Within PET-OMat-S+D3(BJ) (machine-learned potential), a (010)-oriented Be<sub>2</sub>MgTe<sub>3</sub> surface in Cc (6.3 Å thin film) is found to have a surface energy of 0.58 J/m2.

Within r²SCAN+D3(BJ), a two-dimensional crystal of At in Cmce (1-layer) is found to have a VBM depth below vacuum of 5.93 eV.

Within GGA-PBEsol, Ag4Hg2SiGeS2Te6 in Cm is found to have a volume of 28.4 Å³ per atom.

Mg<sub>2</sub>O<sub>8</sub>OsRu in P2 was studied in r²SCAN (remark: doubtful), where its density ρ equals 6.006 g/cm³, its mean nearest-neighbor separation equals 1.896 Å, its lattice parameter a equals 4.574 Å, its cell length b equals 5.614 Å, its unit-cell parameter c equals 5.042 Å and its conventional unit-cell parameter β equals 92.06 degrees.

A neutral Mo vacancy (site 2 of 2) in Mo2ZnO4 in P-1 (42-atom cell, from the pure elements) was studied in r²SCAN, where its defect formation enthalpy ΔH<sub>f</sub> equals 0.80 eV.

A sheet of HfS2Cl2 in C2/m (2 layers) was studied in LDA, where its computed band gap equals 1.72 eV.

Within LDA, Hg<sub>2</sub>MgTe<sub>6</sub>Zn<sub>3</sub> in Cm is found to have a ΔH<sub>f</sub> of -0.37 eV/atom.

Within GGA-PBEsol, a (11-20) slab of AgCu<sub>2</sub>Ru (~8 Å thick) is found to have a lattice parameter a of 4.593 Å, a cell length b of 8.768 Å, a mean nearest-neighbor separation of 2.479 Å and a height difference Δz between the highest and lowest atoms of 7.113 Å.

Within MS-B86bl, Co<sub>2</sub>Fe<sub>3</sub>Ni<sub>5</sub> in P3m1 (remark: doubtful: it includes the strain energy of another functional's geometry) is found to have a ΔH<sub>f</sub> of 0.03 eV/atom.

a (010)-oriented IrPdSi<sub>2</sub> surface in P2<sub>1</sub>/m (7.0 Å thin film) was studied in r²SCAN, where its surface energy equals 1.95 J/m2.

Pd<sub>4</sub>ScSn<sub>2</sub>Y in R-3m was studied in r²SCAN, where its electronic DOS in a window of about ±0.2 eV centered on the Fermi energy equals 0.465 states/eV per atom.

A neutral vacant O site (site 4 of 4) in MoNaO<sub>2</sub> in P-1 (32 atoms per supercell) was studied in r²SCAN+D3(BJ), where its computed largest gap near E<sub>F</sub> equals 0.597 eV and its computed electronic gap between occupied and empty levels equals 0.597 eV.